With DD-PBE0 on HSE06 geometries, we obtain for Zn on Al's site next to a vacancy of N in wurtzite AlN [P63mc] (charge +1, spin 1/2, about Cs symmetry, nucleus: Al with 4 N at 1.87 to 1.92 Å, 2.99 Å from the atom with the most spin, mean of 2 alike) (remark: rough, as it's sensitive to the k-mesh; the isotropic part lacks core polarization) an isotropic hyperfine parameter a for ²⁷Al of 10.6 MHz and a ²⁷Al anisotropic hyperfine constant b (A∥ = a + 2b) of 0.68 MHz.
Calculations on a hafnium–zirconium defect pair (Hf_Al–Zr_Al) in α-Al2O3 [No. 167] (charge -1, spin 1/2, about C1 symmetry, nucleus: Al with 6 O at 1.82 to 1.99 Å, 3.5 Å from the atom with the most spin) with r²SCAN on HSE06 geometries (remark: the isotropic part lacks core polarization) yield an isotropic hyperfine parameter a for ²⁷Al of 23.3 MHz and a ²⁷Al anisotropic hyperfine constant b (A∥ = a + 2b) of 0.40 MHz.